First-principles data

optB88-vdW//rev-vdW-DF2 predicts that SiCl3OH* → SiCl3* + OH* on Ru/Si-terminated RuSi(110) with the CsCl structure (remark: not checked against measurements) has a surface reaction energy ΔE, each adsorbate in its own cell of -0.53 eV. HSE06-D3(BJ)//r2SCAN+rVV10 predicts that the reaction O-SiH(NMe2)2* → O-SiH(NMeCH2)* + HNMe2 (hydrogen transfer between ligands; following O-H* + SiH(NMe2)3 → O-SiH(NMe2)2* + HNMe2; the grafted Si is bonded to one O of the surface) on amorphous SiO2 with a surface OH concentration of 4.1 per nm² (1.45 nm² cell) (remark: not checked against measurements; one patch of a glass that a learned potential made; other bonds change too) has a reaction energy to the separated products of 2.91 eV, an E_rxn, adsorbed final state, no desorption of 1.50 eV and a desorption energy E_des (gaseous product) of 1.41 eV. r2SCAN+rVV10//rev-vdW-DF2 predicts that the CHNH2* → CNH2* + H* step on the Al-terminated γ-TiAl(110) slab (remark: not checked against measurements; the slab's lower magnetic state isn't used) has a surface reaction energy ΔE, each adsorbate in its own cell of -0.71 eV. optB88-vdW//r2SCAN+rVV10 predicts that the reaction N-H* + Ru(acac)3 → N-Ru(acac)2* + Hacac (Ru(acac)3 = tris(acetylacetonato)ruthenium) on a-Si3N4 with 4.3 NH2/nm² and 4.3 NH/nm² (2.33 nm² cell) (remark: not checked against measurements; its edge-sharing tetrahedra may be unusually reactive; one patch of a glass that a learned potential made; the slab has a lower form) has a reaction energy before product desorption, relative to the separated reactants of -0.34 eV, a reaction energy including product desorption, relative to the separated reactants of 0.59 eV, an overall energy change from isolated reactants to isolated products (with annealing of the surface) of -0.18 eV and a desorption energy E_des of the gas-phase product of 0.93 eV. RPBE//rev-vdW-DF2 predicts that the reaction Ni(PF3)4* → Ni(PF3)3* + PF3* on Ni/Si-terminated NiSi(111) (remark: this method puts whole depositions too far uphill) has a surface reaction energy ΔE, each adsorbate in its own cell of -0.45 eV. RPBE//rev-vdW-DF2 predicts that the reaction Me-amd* → CH3NC(CH3)NCH2* + H* on Al/Rh-terminated RhAl(110) (Me-amd: N,N'-dimethylacetamidinate) (remark: not checked against measurements) has a surface reaction energy ΔE, each adsorbate in its own cell of 0.13 eV. r2SCAN+rVV10//rev-vdW-DF2 gives the reaction CH3CH* + O* → CH3C* + OH* on the Mo(110) surface (remark: not checked against measurements) a surface reaction energy ΔE, each adsorbate in its own cell of 0.34 eV. r2SCAN+rVV10//rev-vdW-DF2 gives the reaction AlH(N(CH3)2)* → Al(N(CH3)2)* + H* on Al-terminated RuAl(100) (remark: this method puts whole depositions too far uphill) a surface reaction energy ΔE, each adsorbate in its own cell of 0.85 eV. rev-vdW-DF2 on r2SCAN+rVV10 geometries predicts that the reaction Hf-O + HBr → Hf-Br + H-O of one molecule with one Hf-O bond in amorphous phase of HfO2 (at one 2.08 Å bond picked for a low product, with the attacked Hf bonded to 6 O, and the leaving O to 3 Hf at angles of 111° and 139° to the bond) (remark: the same calculation in r2SCAN+rVV10 missed its lab check on reaction energies; a learned potential made the glass; other bonds change too; the search is unsure in glasses with a metal; the molecule falls apart with no barrier) has an energy change on reaction, starting from the free gas and the gas-free glass (negative when favoured) of 0.10 eV. r2SCAN+rVV10//rev-vdW-DF2 gives the reaction TaH(Cp)* → Ta(Cp)* + H* on N-terminated ε-TaN(10-11) (remark: this method puts whole depositions too far uphill) a surface reaction energy ΔE, each adsorbate in its own cell of -0.06 eV. rev-vdW-DF2//r2SCAN+rVV10 predicts that the reaction MoCl5 → MoCl5* (between the inhibitors) at a full inhibitor layer of ethanol (bound by EtOH → C2H5O* + ½ H2; 5.7 per nm²) on bare ruthenium(0001) (1.57 nm² cell) (remark: not checked against measurements; the inhibitors move aside, over an unknown barrier) has a reaction energy before product desorption, relative to the separated reactants of -2.26 eV. optB88-vdW//r2SCAN+rVV10 gives the reaction O-H* + MoCl5 → O-MoCl4* + HCl at a full inhibitor layer of butylphosphonic acid (bound by BuPO3H2 + OH* → PC4H10O3* + H2O; 3.4 per nm²), less one molecule per cell, on amorphous TiO2 with 4.1 OH per nm² (1.46 nm² cell) (remark: not checked against measurements; one patch of a glass that a learned potential made; the reference layer relaxed to a lower form) a reaction energy including product desorption, relative to the separated reactants of 0.99 eV. r2SCAN+rVV10//rev-vdW-DF2 predicts that the reaction SiIN(CH3)2* → N(CH3)2* + SiI* on Si/Ti-terminated C54-TiSi2(131) (axes a < b < c) (remark: not checked against measurements; a bond is so stretched that an adsorbate may be little more than its pieces; the surface itself rearranges) has a surface reaction energy ΔE, each adsorbate in its own cell of 0.97 eV. RPBE//rev-vdW-DF2 predicts that hydrogen transfer from adsorbed BHN(C(CH3)(NCH3))(CH3) to the Rh(111) surface leaving adsorbed BN(C(CH3)(NCH3))(CH3) (remark: not checked against measurements) has a surface reaction energy ΔE, each adsorbate in its own cell of -0.97 eV. optB88-vdW//rev-vdW-DF2 gives *MoBr4 + *SiCl3 → *MoBr3 + *SiBrCl3 on Si-terminated Mo3Si(110) (remark: this method puts whole depositions too far uphill; an adsorbed state has a lower form, perhaps behind a barrier) a surface reaction energy ΔE, each adsorbate in its own cell of 0.80 eV. RPBE//rev-vdW-DF2 predicts that the reaction CH2CHCCH2* + O* → CH2CHCCH* + OH* on Ir(211) (remark: not checked against measurements) has a surface reaction energy ΔE, each adsorbate in its own cell of 0.08 eV.